INa3S (space group Pm-3m) | PBE+D3(BJ) | hole mass (harmonic mean over directions) 0.930 m_e
Si2O3H2 (space group R-3) | r²SCAN+D3(BJ) | hole mass (harmonic mean over directions) 5.691 m_e
scandium yttrium indium oxide ScY2InO6 (space group R3) | r²SCAN (remark: doubtful) | hole mass (harmonic mean over directions) 3.136 m_e
InGa3Se4 (space group P3m1), -0.5% biaxial strain in the (0001) plane | PBE+D3(BJ) | hole mass (harmonic mean over directions) 0.192 m_e | energy relative to the unstrained cell 0.464 meV/atom | mean in-plane stress, positive in tension -0.511 GPa
ordered AlAs0.5Sb0.5 (space group P-4m2) | PBE | hole mass (harmonic mean over directions) 0.179 m_e | shear modulus (Hill average) 34.52 GPa | Young's modulus (Hill average) 86.00 GPa | elastic constant C11 108.6 GPa | elastic constant C12 20.62 GPa
scandium lanthanum oxide ScLaO3 (space group R32) | PBEsol | hole mass (harmonic mean over directions) 1.429 m_e
Al2Cd3O8Si (space group Cm) | LDA | hole mass (harmonic mean over directions) 3.854 m_e
O6Si2Zr (space group C222) | PBE (remark: doubtful) | hole mass (harmonic mean over directions) 2.340 m_e